First-principles data

Task: estimate the PBEsol result for ZrTiN2 (space group P4/mmm, #123).
Answer: elastic constant C13 123.0 GPa, elastic constant C33 601.1 GPa, elastic constant C44 138.3 GPa, Poisson's ratio (Hill average) 0.242, longitudinal speed of sound in a polycrystal 8.839 km/s and transverse speed of sound in a polycrystal 5.156 km/s

Q: What does RPBE give for Al3PAs2 (space group P3m1, #156)?
A: The elastic constant C13 is 32.89 GPa, the elastic constant C33 is 139.5 GPa, the elastic constant C44 is 36.95 GPa, the Poisson's ratio (Hill average) is 0.247, the Vickers hardness (empirical estimate) is 6.294 GPa and the longitudinal speed of sound in a polycrystal is 6.292 km/s.

Task: estimate the PBEsol result for HgZnS2 (space group P3m1, #156).
Answer: elastic constant C13 47.90 GPa, elastic constant C33 127.9 GPa and elastic constant C44 19.84 GPa

Q: What does LDA give for zinc germanium nitride (ZnGeN2) (space group R-3m, #166)?
A: The elastic constant C13 is 95.98 GPa, the elastic constant C33 is 446.7 GPa, the elastic constant C44 is 55.55 GPa, the Poisson's ratio (Hill average) is 0.296, the longitudinal speed of sound in a polycrystal is 7.006 km/s and the transverse speed of sound in a polycrystal is 3.774 km/s.

Q: What does r2SCAN give for InSn (space group P63/mmc)?
A: The elastic constant C13 is 39.50 GPa, the elastic constant C33 is 65.41 GPa, the elastic constant C44 is 12.75 GPa, the Poisson's ratio (Hill average) is 0.390, the longitudinal speed of sound in a polycrystal is 2.989 km/s and the transverse speed of sound in a polycrystal is 1.270 km/s.

Q: What does PBEsol give for KSnP (space group P63mc, #186)?
A: The elastic constant C13 is 15.86 GPa, the elastic constant C33 is 47.46 GPa, the elastic constant C44 is 17.04 GPa, the Poisson's ratio (Hill average) is 0.237, the longitudinal speed of sound in a polycrystal is 4.004 km/s and the transverse speed of sound in a polycrystal is 2.352 km/s.

Task: estimate the PBE result for MgCdZnSe3 (space group P3m1).
Answer: elastic constant C13 31.32 GPa, elastic constant C33 86.44 GPa, elastic constant C44 15.13 GPa, Poisson's ratio (Hill average) 0.334, longitudinal speed of sound in a polycrystal 3.974 km/s and transverse speed of sound in a polycrystal 1.985 km/s

Q: What does PBE give for Mg5S2SeTe2 (space group I-4m2, #119)?
A: The elastic constant C13 is 37.79 GPa, the elastic constant C33 is 49.62 GPa, the elastic constant C44 is 21.02 GPa, the Poisson's ratio (Hill average) is 0.343, the longitudinal speed of sound in a polycrystal is 4.548 km/s and the transverse speed of sound in a polycrystal is 2.221 km/s.

Task: estimate the PBEsol result for B11 ZrAg.
Answer: elastic constant C13 100.2 GPa, elastic constant C33 163.5 GPa, elastic constant C44 77.66 GPa, Poisson's ratio (Hill average) 0.308, longitudinal speed of sound in a polycrystal 4.750 km/s and transverse speed of sound in a polycrystal 2.501 km/s

Q: What does PBEsol+D3 give for SrCaS2 (space group P4/mmm, #123)?
A: The elastic constant C13 is 18.42 GPa, the elastic constant C33 is 137.2 GPa, the elastic constant C44 is 28.56 GPa, the Poisson's ratio (Hill average) is 0.229, the longitudinal speed of sound in a polycrystal is 5.776 km/s and the transverse speed of sound in a polycrystal is 3.424 km/s.

Q: What does PBEsol give for lithium indium telluride (LiInTe2) (space group I-42d, #122) (same cell size and shape as LiGaTe2)?
A: The elastic constant C13 is 37.94 GPa, the elastic constant C33 is 45.08 GPa, the elastic constant C44 is 14.39 GPa, the Poisson's ratio (Hill average) is 0.399, the longitudinal speed of sound in a polycrystal is 3.104 km/s and the transverse speed of sound in a polycrystal is 1.271 km/s.

Task: estimate the PBE result for NbRuCoAl (space group P4mm, #99).
Answer: elastic constant C13 146.1 GPa, elastic constant C33 332.7 GPa, elastic constant C44 74.08 GPa, Poisson's ratio (Hill average) 0.331, longitudinal speed of sound in a polycrystal 6.052 km/s and transverse speed of sound in a polycrystal 3.043 km/s

Q: What does LDA+SOC give for ThAl2 (space group P6/mmm)?
A: The elastic constant C13 is 69.10 GPa, the elastic constant C33 is 107.1 GPa, the elastic constant C44 is 84.57 GPa, the Poisson's ratio (Hill average) is 0.225, the longitudinal speed of sound in a polycrystal is 5.040 km/s and the transverse speed of sound in a polycrystal is 3.002 km/s.

Task: estimate the PBEsol result for Na4BaS2Cl2 (space group P4/mmm, #123).
Answer: elastic constant C13 15.20 GPa, elastic constant C33 36.28 GPa, elastic constant C44 4.24 GPa, Poisson's ratio (Hill average) 0.352, longitudinal speed of sound in a polycrystal 3.775 km/s and transverse speed of sound in a polycrystal 1.804 km/s

Q: What does AM05 give for SrMgO2 (space group P4/mmm, #123)?
A: The elastic constant C13 is 57.01 GPa, the elastic constant C33 is 217.0 GPa, the elastic constant C44 is 72.47 GPa, the Poisson's ratio (Hill average) is 0.227, the longitudinal speed of sound in a polycrystal is 6.924 km/s and the transverse speed of sound in a polycrystal is 4.116 km/s.

Q: What does AM05 give for HfTaC2 (space group P4/mmm, #123)?
A: The elastic constant C13 is 107.4 GPa, the elastic constant C33 is 710.7 GPa and the elastic constant C44 is 193.7 GPa.

Task: estimate the PBEsol result for AlGaAs2 (space group P4/mmm, #123).
Answer: elastic constant C13 48.74 GPa, elastic constant C33 159.3 GPa, elastic constant C44 8.57 GPa and Poisson's ratio (Hill average) 0.380

Q: What does PBEsol give for ZrTiPd2Sn2 (space group P-4m2, #115)?
A: The elastic constant C13 is 100.5 GPa, the elastic constant C33 is 195.7 GPa, the elastic constant C44 is 63.07 GPa, the Poisson's ratio (Hill average) is 0.312, the longitudinal speed of sound in a polycrystal is 5.066 km/s and the transverse speed of sound in a polycrystal is 2.651 km/s.

Q: What does PBEsol give for La2I3Br3 (space group P-6, #174)?
A: The elastic constant C13 is 26.52 GPa, the elastic constant C33 is 51.05 GPa and the elastic constant C44 is 23.06 GPa.

Task: estimate the PBEsol result for RhAl2 (space group P4/mmm, #123).
Answer: elastic constant C13 77.74 GPa, elastic constant C33 342.6 GPa and elastic constant C44 60.52 GPa

Task: estimate the PBEsol result for GeSi4C5 (space group I-4, #82).
Answer: elastic constant C13 132.9 GPa, elastic constant C33 377.7 GPa, elastic constant C44 231.3 GPa, Poisson's ratio (Hill average) 0.173, Vickers hardness (empirical estimate) 27.03 GPa and longitudinal speed of sound in a polycrystal 10.88 km/s

Task: estimate the PBEsol result for WCoAl2 (space group P4/mmm, #123).
Answer: elastic constant C13 167.8 GPa, elastic constant C33 217.9 GPa, elastic constant C44 120.5 GPa, Poisson's ratio (Hill average) 0.319, longitudinal speed of sound in a polycrystal 5.733 km/s and transverse speed of sound in a polycrystal 2.958 km/s

Task: estimate the PBEsol result for CSi3 (space group P3m1, #156).
Answer: elastic constant C13 92.02 GPa, elastic constant C33 309.3 GPa and elastic constant C44 63.83 GPa

Q: What does LDA give for Hg2ClI (space group I4mm)?
A: The elastic constant C13 is 20.68 GPa, the elastic constant C33 is 103.2 GPa, the elastic constant C44 is 5.06 GPa and the Poisson's ratio (Hill average) is 0.363.